Relaxed structures from a DFT study of interstitial C near the interface of nitrided SiO2 on 4H-SiC(11-20)

They can include metastable forms and reference structures, such as a clean host or a free molecule. Learned potentials proposed many of the starting structures, and made any amorphous part.

A periodic cell (C69H4N12O60Si107, charge +1, net moment 1 μB), relaxed in r2SCAN:
252
Lattice="10.6618 0 0 0 10.0772 0 0.2082 1.0451 27.3764" pbc="T T T"
C 2.643 2.175 0.5
Si 2.611 0.185 0.583
Si 7.998 0.436 0.714
Si 0.952 3 0.734
Si 6.188 7.839 0.721
C 6.292 9.715 0.682
Si 6.235 2.89 0.778
Si 4.577 5.33 0.785
Si 9.981 5.41 0.79
Si 0.932 7.857 0.757
N 0.984 9.623 0.83
N 7.825 2.191 0.901
N 6.202 4.641 0.898
N 4.606 7.079 0.91
N 9.991 7.153 0.885
N 0.928 4.697 0.951
C 10.665 2.16 2.09
C 3.598 9.705 2.118
C 8.944 9.733 2.143
Si 0.058 0.257 2.157
Si 5.359 0.293 2.189
C 5.314 2.177 2.229
Si 3.557 2.794 2.213
Si 8.868 2.81 2.188
C 3.59 4.682 2.238
C 8.918 4.698 2.173
Si 7.146 5.32 2.215
C 1.863 7.202 2.228
C 7.19 7.204 2.164
Si 3.634 7.798 2.215
Si 8.961 7.83 2.186
Si 1.854 5.335 2.284
Si 2.702 0.254 3.711
Si 8.049 0.275 3.735
C 2.67 2.155 3.72
C 8.038 2.178 3.749
Si 0.904 2.795 3.737
C 9.816 7.22 3.749
Si 6.283 7.833 3.744
C 0.918 9.729 3.73
C 6.266 9.725 3.719
Si 6.243 2.799 3.766
C 0.924 4.683 3.777
C 6.273 4.691 3.767
Si 4.493 5.312 3.784
Si 9.807 5.321 3.767
C 4.502 7.213 3.768
Si 0.941 7.836 3.764
Si 0.039 0.27 5.284
Si 5.375 0.27 5.273
C 5.36 2.165 5.284
C 10.687 2.165 5.266
Si 3.582 2.786 5.284
Si 8.914 2.792 5.297
C 3.59 4.675 5.297
C 8.922 4.681 5.29
Si 1.814 5.309 5.315
Si 7.149 5.314 5.305
C 1.825 7.206 5.29
C 7.159 7.208 5.279
Si 3.603 7.831 5.299
Si 8.932 7.832 5.294
C 3.594 9.72 5.258
C 8.926 9.72 5.272
Si 2.703 0.268 6.817
Si 8.035 0.27 6.822
C 2.696 2.162 6.816
C 8.028 2.164 6.826
Si 0.921 2.787 6.823
Si 6.25 2.789 6.829
C 0.924 4.674 6.835
C 6.257 4.678 6.829
Si 4.481 5.307 6.838
Si 9.813 5.309 6.834
C 4.487 7.203 6.829
C 9.819 7.203 6.821
Si 0.932 7.827 6.83
Si 6.263 7.828 6.821
C 0.927 9.716 6.821
C 6.258 9.716 6.807
C 7.154 7.2 8.347
C 5.361 2.162 8.352
C 10.694 2.158 8.354
Si 3.586 2.785 8.369
Si 8.918 2.783 8.372
C 3.589 4.673 8.364
C 8.921 4.671 8.361
Si 1.814 5.304 8.372
Si 7.147 5.307 8.368
C 1.822 7.198 8.354
Si 3.597 7.825 8.37
Si 8.929 7.823 8.362
C 3.591 9.714 8.354
C 8.926 9.711 8.354
Si 5.369 10.345 8.351
Si 10.701 10.342 8.373
C 2.694 2.156 9.908
C 8.025 2.156 9.906
Si 0.915 2.775 9.905
Si 6.248 2.784 9.893
C 0.921 4.664 9.898
C 6.256 4.673 9.897
Si 4.482 5.303 9.902
Si 9.807 5.296 9.904
C 4.493 7.2 9.9
C 9.823 7.192 9.887
Si 0.938 7.816 9.895
Si 6.269 7.822 9.888
C 0.929 9.706 9.917
C 6.261 9.71 9.875
Si 2.705 10.338 9.909
Si 8.038 10.339 9.901
C 10.687 2.146 11.437
C 5.364 2.165 11.418
C 3.602 4.674 11.433
C 8.907 4.658 11.44
Si 1.817 5.285 11.432
Si 7.135 5.304 11.438
C 1.833 7.192 11.413
C 7.162 7.2 11.413
Si 3.614 7.817 11.448
Si 8.949 7.818 11.427
C 8.924 9.709 11.438
Si 5.381 10.341 11.411
Si 3.576 2.783 11.456
Si 8.903 2.763 11.462
C 3.594 9.714 11.451
Si 10.701 10.326 11.474
Si 9.829 5.297 12.95
C 6.276 9.706 12.946
C 8.002 2.138 13.034
C 2.65 2.158 13.034
Si 0.875 2.736 13.01
Si 6.235 2.785 12.977
C 0.916 4.64 12.973
C 6.248 4.675 13.011
Si 4.464 5.304 12.997
C 4.537 7.186 13.006
C 9.872 7.185 12.956
Si 0.98 7.803 12.974
Si 6.302 7.811 12.974
Si 8.053 10.311 13.009
Si 2.688 10.351 13.003
C 0.934 9.691 13.07
N 1.999 7.118 14.239
N 10.558 2.015 14.32
N 5.209 2.153 14.252
N 3.476 4.636 14.312
N 7.304 7.147 14.273
N 8.993 9.589 14.345
Si 1.866 5.382 14.411
Si 8.918 7.825 14.44
Si 5.329 10.467 14.366
Si 8.974 2.776 14.53
Si 3.628 2.883 14.465
C 8.98 4.676 14.521
Si 7.226 5.386 14.459
Si 3.577 7.831 14.473
C 3.633 9.697 14.479
Si 10.584 10.338 14.556
H 3.123 10.052 15.385
O 6.33 10.114 15.571
O 0.898 5.158 15.726
O 9.62 7.106 15.749
H 8.391 2.286 15.799
O 6.462 4.91 15.803
Si 9.954 5.492 15.892
O 4.199 7.311 15.881
O 3.132 2.511 15.988
O 0.439 9.889 16.062
O 4.16 4.654 17.128
Si 6.398 9.987 17.148
Si 5.743 5.02 17.228
Si 3.34 3.293 17.41
O 9.477 4.979 17.354
Si 4.646 7.568 17.409
O 7.782 9.289 17.54
O 5.144 9.091 17.624
Si 0.533 9.946 17.694
O 6.436 1.375 17.779
O 5.842 6.537 17.762
O 0.379 1.413 18.12
O 1.908 3.548 18.086
O 1.966 9.425 18.241
O 6.41 3.966 18.252
O 3.413 7.298 18.419
O 4.228 2.462 18.495
O 10.088 9.096 18.54
Si 5.836 2.527 18.707
Si 9.839 4.97 18.922
Si 0.943 2.628 19
Si 8.529 9.219 18.962
O 0.376 6.042 19.179
Si 2.739 8.469 19.298
O 10.326 3.514 19.427
O 7.874 7.961 19.743
O 8.591 5.419 19.864
O 8.262 10.518 19.905
O 3.941 9.229 20.062
O 6.31 2.273 20.221
O 1.807 2.11 20.267
O 1.757 7.868 20.44
Si 0.631 6.742 20.616
Si 8.408 6.797 20.711
Si 7.201 1.118 20.924
O 9.882 7.331 21.168
O 6.145 10.067 21.432
Si 4.563 9.699 21.465
Si 2.363 1.78 21.726
O 1.033 5.594 21.705
O 3.734 0.953 21.836
O 7.438 6.539 21.977
O 8.06 1.828 22.11
O 1.17 0.97 22.486
O 9.696 3.984 22.541
O 2.704 3.109 22.603
O 4.345 8.522 22.556
O 7.009 4.103 22.873
Si 8.34 3.169 22.965
Si 0.184 5.068 22.969
Si 6.821 5.685 23.218
O 5.302 6.218 23.542
O 10.135 6.299 23.721
Si 4.981 7.807 23.849
Si 2.322 3.39 24.141
O 1.19 4.531 24.113
O 6.468 8.383 24.081
Si 1.071 10.827 24.078
O 8.66 2.697 24.514
O 2.024 9.612 24.502
O 10.207 10.6 24.508
O 7.698 5.825 24.592
O 1.613 2.095 24.827
Si 9.145 6.443 24.967
O 7.654 10.367 25.018
O 3.572 3.801 25.064
Si 8.935 1.238 25.175
O 8.932 8.031 25.173
O 4.068 8.196 25.156
Si 7.496 8.78 25.233
Si 2.91 9.164 25.773
H 10.146 3.711 26.009
C 9.856 5.665 26.521
Si 4.017 4.049 26.59
O 10.523 4.383 26.606
O 3.411 10.503 26.621
O 6.918 8.352 26.666
O 9.171 1.397 26.764
O 5.557 3.513 26.825
O 1.9 8.387 26.784
O 4.087 5.667 26.853
H 5.955 11.095 27.166

A periodic cell (C69H4N12O60Si107, charge -1, net moment 1 μB), relaxed in r2SCAN:
252
Lattice="10.6618 0 0 0 10.0772 0 0.2082 1.0451 27.3764" pbc="T T T"
Si 2.64 0.17 0.614
C 2.732 2.127 0.59
Si 8.01 0.404 0.728
Si 0.97 2.892 0.689
Si 9.951 5.362 0.666
Si 6.209 7.812 0.692
C 6.3 9.688 0.713
Si 6.274 2.859 0.782
Si 4.596 5.286 0.804
Si 0.928 7.837 0.798
N 7.851 2.144 0.938
N 0.911 4.616 0.926
N 6.206 4.601 0.928
N 4.632 7.038 0.919
N 10.022 7.15 0.944
N 1.01 9.611 0.867
C 7.213 7.171 2.15
C 3.623 9.655 2.141
Si 0.077 0.245 2.184
Si 5.38 0.263 2.206
C 0.052 2.128 2.169
Si 3.594 2.747 2.22
Si 8.923 2.789 2.192
C 8.96 4.663 2.197
Si 1.831 5.267 2.24
Si 7.198 5.28 2.197
C 1.886 7.153 2.244
Si 3.653 7.749 2.218
Si 8.99 7.797 2.189
C 8.965 9.705 2.161
C 5.355 2.145 2.256
C 3.596 4.643 2.252
Si 2.721 0.219 3.717
Si 8.073 0.252 3.735
C 2.7 2.118 3.746
Si 0.923 2.758 3.743
Si 6.308 7.795 3.728
C 6.291 9.689 3.737
C 8.068 2.148 3.769
Si 6.281 2.771 3.767
C 0.945 4.648 3.792
C 6.297 4.663 3.774
Si 4.511 5.274 3.777
Si 9.827 5.278 3.755
C 4.527 7.175 3.781
C 9.835 7.184 3.775
Si 0.961 7.791 3.766
C 0.942 9.685 3.756
Si 0.062 0.241 5.289
Si 5.399 0.24 5.273
C 0.053 2.134 5.298
C 5.386 2.135 5.298
Si 3.605 2.753 5.283
Si 8.941 2.765 5.3
C 3.612 4.643 5.31
C 8.945 4.652 5.31
Si 1.834 5.275 5.305
Si 7.173 5.282 5.298
C 1.849 7.173 5.307
C 7.181 7.178 5.285
Si 3.626 7.797 5.296
Si 8.955 7.801 5.295
C 3.618 9.687 5.275
C 8.948 9.69 5.287
C 2.718 2.135 6.832
C 8.048 2.138 6.842
Si 0.942 2.76 6.827
Si 6.273 2.763 6.827
C 0.946 4.648 6.847
C 6.278 4.652 6.84
Si 4.502 5.278 6.835
Si 9.834 5.282 6.833
C 4.508 7.175 6.841
C 9.84 7.177 6.838
Si 0.954 7.799 6.83
Si 6.284 7.8 6.814
C 0.949 9.688 6.838
C 6.279 9.689 6.819
Si 2.724 10.319 6.817
Si 8.056 10.322 6.82
Si 5.388 10.323 8.348
C 5.38 2.139 8.362
C 10.713 2.135 8.37
Si 3.605 2.762 8.368
Si 8.937 2.761 8.373
C 8.94 4.649 8.374
C 3.608 4.651 8.374
Si 1.833 5.28 8.37
Si 7.167 5.284 8.365
C 1.843 7.176 8.367
C 7.174 7.177 8.355
Si 3.617 7.801 8.368
Si 8.949 7.8 8.361
C 3.611 9.691 8.366
C 8.945 9.689 8.365
Si 10.72 10.32 8.373
C 2.709 2.138 9.918
C 8.04 2.138 9.916
Si 0.93 2.757 9.906
Si 6.264 2.766 9.892
C 0.939 4.646 9.907
C 6.273 4.655 9.904
Si 4.499 5.284 9.9
Si 9.824 5.277 9.903
C 4.511 7.181 9.911
C 9.841 7.173 9.898
Si 0.956 7.798 9.895
Si 6.288 7.804 9.885
C 0.946 9.687 9.927
C 6.277 9.691 9.881
Si 2.721 10.319 9.908
Si 8.054 10.321 9.898
C 10.7 2.133 11.444
C 5.378 2.151 11.424
C 8.922 4.644 11.447
C 3.617 4.661 11.439
Si 1.832 5.271 11.431
Si 7.15 5.289 11.436
C 1.849 7.178 11.422
C 7.178 7.186 11.419
Si 3.629 7.803 11.449
Si 8.964 7.803 11.426
C 8.937 9.695 11.442
Si 5.395 10.326 11.406
Si 8.916 2.749 11.462
Si 3.589 2.769 11.455
C 3.608 9.7 11.457
Si 10.714 10.312 11.472
Si 9.841 5.287 12.95
C 6.286 9.695 12.944
C 2.659 2.149 13.037
C 8.011 2.128 13.04
Si 0.885 2.728 13.008
Si 6.244 2.775 12.977
C 0.928 4.631 12.977
C 6.261 4.665 13.015
Si 4.477 5.294 12.996
C 4.55 7.176 13.017
C 9.886 7.175 12.96
Si 0.994 7.793 12.974
Si 6.316 7.801 12.973
Si 2.698 10.342 13
Si 8.062 10.301 13.005
C 0.945 9.681 13.074
N 2.012 7.112 14.245
N 10.567 2.011 14.321
N 5.215 2.148 14.255
N 3.487 4.632 14.313
N 7.317 7.141 14.276
N 9.002 9.582 14.343
Si 1.877 5.376 14.41
Si 8.931 7.82 14.436
Si 5.333 10.461 14.355
Si 8.983 2.77 14.531
Si 3.633 2.879 14.465
C 8.99 4.67 14.524
Si 7.236 5.38 14.458
Si 3.588 7.828 14.478
C 3.64 9.693 14.477
Si 10.589 10.336 14.551
H 3.135 10.049 15.384
O 6.334 10.107 15.557
O 0.907 5.157 15.724
O 9.634 7.107 15.748
H 8.406 2.283 15.803
O 6.462 4.916 15.802
Si 9.963 5.492 15.893
O 4.198 7.337 15.903
O 3.125 2.527 15.99
O 0.433 9.905 16.062
O 4.149 4.684 17.113
Si 6.409 10.032 17.136
Si 5.735 5.04 17.221
O 9.477 4.992 17.349
Si 3.317 3.331 17.404
Si 4.659 7.597 17.428
O 7.832 9.419 17.509
O 5.188 9.108 17.639
O 6.383 1.433 17.729
Si 0.536 9.982 17.692
O 5.851 6.554 17.755
O 0.414 1.453 18.107
O 1.887 3.604 18.072
O 1.962 9.419 18.198
O 6.386 3.993 18.255
O 3.439 7.331 18.45
O 4.193 2.503 18.497
O 10.092 9.161 18.557
Si 5.801 2.557 18.703
Si 9.824 5.008 18.926
Si 0.936 2.68 19.005
Si 8.528 9.293 18.957
O 0.361 6.075 19.181
Si 2.719 8.501 19.302
O 10.298 3.542 19.412
O 7.835 8.005 19.632
O 8.562 5.469 19.832
O 8.242 10.565 19.927
O 3.888 9.338 20.024
O 6.269 2.288 20.203
O 1.796 2.191 20.274
O 1.727 7.898 20.427
Si 0.576 6.789 20.629
Si 8.349 6.867 20.65
Si 7.168 1.163 20.949
O 9.818 7.429 21.091
Si 4.51 9.785 21.442
O 6.107 10.095 21.41
Si 2.346 1.863 21.746
O 0.925 5.652 21.725
O 3.748 1.081 21.79
O 7.299 6.655 21.838
O 7.989 1.922 22.111
O 1.179 0.988 22.461
O 4.176 8.612 22.492
O 2.661 3.184 22.625
O 9.654 4.007 22.583
O 6.941 4.234 22.771
Si 8.243 3.276 22.988
Si 10.75 5.15 23.036
Si 6.723 5.817 23.124
O 5.176 6.32 23.401
O 9.989 6.382 23.677
Si 4.824 7.88 23.783
O 6.245 8.568 24.022
O 1.178 4.648 24.114
Si 0.947 10.898 24.054
Si 2.268 3.48 24.169
O 10.048 10.823 24.372
O 8.425 2.821 24.539
O 7.555 6.057 24.459
O 1.812 9.657 24.573
O 1.552 2.147 24.783
O 8.782 8.297 24.825
Si 9.009 6.67 24.958
O 7.455 10.542 24.955
O 3.531 3.789 25.112
O 3.887 8.206 25.077
Si 7.35 8.94 25.119
Si 8.773 1.365 25.151
Si 2.793 9.189 25.772
H 0.589 2.84 26.205
C 9.413 6.124 26.534
Si 4.027 4.007 26.639
O 6.875 8.437 26.577
O 3.376 10.504 26.605
O 9.09 1.302 26.731
O 0.342 3.618 26.717
O 5.583 3.483 26.834
O 1.888 8.374 26.824
O 4.11 5.631 26.871
H 5.971 11.082 27.198

A periodic cell (C69H4N12O60Si107, charge -2), relaxed in r2SCAN:
252
Lattice="10.6618 0 0 0 10.0772 0 0.2082 1.0451 27.3764" pbc="T T T"
C 2.732 2.168 0.539
Si 2.663 0.201 0.595
Si 6.328 2.853 0.643
Si 8.021 0.454 0.715
Si 0.955 2.891 0.659
Si 9.963 5.397 0.692
Si 6.246 7.828 0.726
C 6.341 9.676 0.729
Si 4.67 5.292 0.793
Si 0.951 7.859 0.796
N 0.895 4.66 0.851
N 6.278 4.654 0.907
N 4.666 7.057 0.905
N 10.029 7.149 0.912
N 1.03 9.624 0.857
N 7.933 2.175 0.965
C 8.974 4.684 2.146
C 3.647 9.686 2.126
Si 0.097 0.257 2.179
Si 5.412 0.297 2.186
C 0.074 2.144 2.159
C 5.393 2.174 2.221
Si 3.641 2.766 2.166
Si 8.945 2.792 2.207
C 3.619 4.662 2.21
Si 1.856 5.287 2.198
Si 7.201 5.298 2.215
C 1.906 7.172 2.231
C 7.245 7.184 2.178
Si 3.685 7.777 2.2
Si 9.004 7.825 2.196
C 8.993 9.721 2.153
Si 2.753 0.243 3.705
Si 8.094 0.269 3.726
C 2.734 2.139 3.713
Si 0.961 2.768 3.723
Si 6.291 2.784 3.744
Si 9.855 5.303 3.733
Si 6.329 7.822 3.735
C 0.971 9.705 3.748
C 6.312 9.711 3.735
C 8.088 2.168 3.773
C 0.971 4.662 3.75
C 6.316 4.676 3.77
Si 4.529 5.286 3.752
C 4.545 7.193 3.77
C 9.864 7.203 3.765
Si 0.988 7.814 3.764
Si 0.085 0.256 5.281
Si 5.421 0.26 5.269
C 5.406 2.149 5.292
C 0.077 2.15 5.278
Si 3.632 2.766 5.258
Si 8.959 2.78 5.295
C 3.633 4.657 5.29
C 8.969 4.669 5.281
Si 1.857 5.29 5.285
Si 7.191 5.293 5.289
C 1.869 7.187 5.3
C 7.2 7.192 5.29
Si 3.648 7.814 5.29
Si 8.974 7.818 5.29
C 3.64 9.703 5.268
C 8.97 9.705 5.281
C 2.738 2.15 6.814
C 8.067 2.151 6.835
Si 0.962 2.773 6.814
Si 6.29 2.776 6.814
C 0.965 4.661 6.825
C 6.295 4.664 6.833
Si 4.519 5.292 6.824
Si 9.853 5.293 6.815
C 4.526 7.189 6.838
C 9.857 7.189 6.835
Si 0.971 7.812 6.824
Si 6.302 7.815 6.816
C 0.968 9.7 6.832
C 6.299 9.702 6.819
Si 2.744 10.334 6.807
Si 8.075 10.336 6.815
Si 5.404 10.335 8.343
C 0.066 2.145 8.357
C 5.396 2.152 8.356
Si 3.62 2.775 8.356
Si 8.952 2.772 8.361
C 3.625 4.662 8.363
C 8.955 4.659 8.361
Si 1.849 5.287 8.354
Si 7.179 5.295 8.361
C 1.856 7.185 8.365
C 7.188 7.188 8.359
Si 3.631 7.813 8.364
Si 8.963 7.811 8.359
C 3.626 9.702 8.362
C 8.962 9.699 8.364
Si 0.075 10.33 8.367
C 2.722 2.145 9.907
C 8.053 2.146 9.908
Si 0.944 2.765 9.891
Si 6.275 2.776 9.888
C 0.949 4.653 9.896
C 6.286 4.662 9.902
Si 4.512 5.289 9.89
Si 9.834 5.286 9.896
C 4.521 7.188 9.914
C 9.852 7.181 9.899
Si 0.968 7.805 9.892
Si 6.298 7.812 9.885
C 0.959 9.694 9.928
C 6.289 9.7 9.883
Si 2.735 10.327 9.902
Si 8.066 10.33 9.892
C 10.709 2.137 11.437
C 5.387 2.155 11.423
Si 3.6 2.774 11.439
C 8.932 4.649 11.443
C 3.623 4.666 11.433
Si 1.837 5.277 11.423
Si 7.159 5.29 11.431
C 1.857 7.183 11.423
C 7.184 7.189 11.424
Si 3.638 7.808 11.448
Si 8.971 7.809 11.423
C 8.945 9.699 11.444
Si 5.405 10.332 11.407
Si 8.924 2.757 11.453
C 3.617 9.704 11.458
Si 10.722 10.317 11.47
Si 9.847 5.289 12.943
C 8.019 2.131 13.037
C 2.667 2.15 13.027
Si 0.892 2.729 13
Si 6.251 2.776 12.973
C 0.933 4.631 12.974
C 6.264 4.666 13.016
Si 4.482 5.296 12.99
C 4.556 7.178 13.027
C 9.89 7.177 12.962
Si 0.997 7.796 12.97
Si 6.323 7.803 12.974
C 6.296 9.698 12.954
Si 2.704 10.343 12.995
Si 8.073 10.304 13.004
C 0.949 9.684 13.086
N 2.008 7.111 14.246
N 10.577 2.013 14.325
N 5.224 2.144 14.266
N 3.493 4.631 14.312
N 7.323 7.142 14.283
Si 3.636 2.877 14.45
Si 1.88 5.373 14.401
Si 8.937 7.82 14.435
N 9.007 9.584 14.357
Si 5.339 10.454 14.361
Si 8.991 2.772 14.522
C 8.991 4.673 14.528
Si 7.235 5.383 14.456
Si 3.582 7.825 14.48
C 3.641 9.691 14.479
Si 10.594 10.338 14.568
H 3.135 10.051 15.384
O 6.303 10.058 15.589
O 0.913 5.155 15.725
H 8.415 2.284 15.797
O 6.451 4.933 15.805
O 9.642 7.109 15.752
Si 9.969 5.493 15.889
O 4.144 7.328 15.929
O 3.096 2.526 15.971
O 0.411 9.928 16.112
O 4.118 4.673 17.115
Si 5.705 5.033 17.213
Si 6.346 9.977 17.167
Si 3.28 3.318 17.386
O 9.492 5.005 17.358
Si 4.594 7.571 17.456
O 7.722 9.293 17.594
O 6.368 1.386 17.746
O 5.089 9.097 17.672
Si 0.5 9.947 17.745
O 5.805 6.542 17.774
O 1.855 3.58 18.076
O 0.436 1.401 18.232
O 6.354 3.964 18.23
O 1.895 9.325 18.275
O 4.158 2.471 18.463
O 3.399 7.273 18.504
O 10.023 9.133 18.582
Si 5.763 2.531 18.68
Si 9.785 4.993 18.942
Si 8.468 9.254 19.02
Si 0.932 2.682 19.063
O 0.332 6.031 19.27
O 10.261 3.523 19.423
Si 2.668 8.421 19.378
O 8.5 5.477 19.804
O 7.825 8.009 19.816
O 8.206 10.58 19.924
O 3.824 9.258 20.117
O 6.204 2.278 20.192
O 1.804 2.303 20.364
O 1.703 7.804 20.527
Si 0.553 6.698 20.734
Si 8.316 6.793 20.755
Si 7.108 1.157 20.933
O 9.793 7.297 21.248
O 6.088 10.056 21.383
Si 4.494 9.767 21.492
O 3.781 1.1 21.782
Si 2.401 1.926 21.815
O 0.882 5.552 21.837
O 7.314 6.525 21.979
O 7.883 1.926 22.111
O 9.221 4.285 22.377
O 1.256 1.022 22.53
O 4.246 8.631 22.607
O 2.756 3.221 22.728
Si 8.085 3.271 22.998
O 6.718 4.152 22.996
Si 10.538 5.007 23.006
Si 6.722 5.747 23.306
O 5.223 6.328 23.586
O 0.572 3.882 23.88
Si 4.923 7.907 23.89
O 10.203 6.219 24
O 6.394 8.518 24.067
Si 1.096 10.845 24.131
Si 2.068 3.415 24.195
O 8.603 2.811 24.452
O 1.91 9.528 24.543
O 10.204 10.812 24.474
O 7.682 5.939 24.603
O 1.875 1.972 24.897
O 7.639 10.499 24.91
O 8.903 8.197 24.962
Si 9.088 6.597 25.101
Si 8.895 1.394 25.174
O 2.751 4.425 25.208
O 4.024 8.224 25.193
Si 7.478 8.931 25.178
O 4.954 3.269 25.701
Si 2.857 9.165 25.813
Si 3.784 4.123 26.45
C 6.117 3.134 26.474
O 9.527 6.134 26.587
O 6.992 8.431 26.627
O 3.408 10.473 26.637
O 9.167 1.347 26.754
H 0.4 3.62 26.811
O 4.228 5.646 26.84
O 1.889 8.357 26.821
H 6.045 1.053 27.214
